AM05 predicts that In6Al2Sb5As3 in C2 has an enthalpy of mixing ΔH_mix from the Pmm2 end members In3AlSb4 and In3AlAs4 of 13.70 meV/atom.